First-principles data

With r2SCAN, we obtain for PtTi4S8 (C2/m) an absorptive part ε2 of the interband dielectric function averaged from 800 to 2500 nm of 23.

With r2SCAN, we obtain for YHfCu2Sn2 (No. 164) an absorptive part ε2 of the interband dielectric function averaged from 800 to 2500 nm of 24.

Calculations on SrLaPtAu (No. 38) with r2SCAN yield an absorptive part ε2 of the interband dielectric function averaged from 800 to 2500 nm of 24.

Calculations on LaCuGe (No. 187) with r2SCAN yield an absorptive part ε2 of the interband dielectric function averaged from 800 to 2500 nm of 25.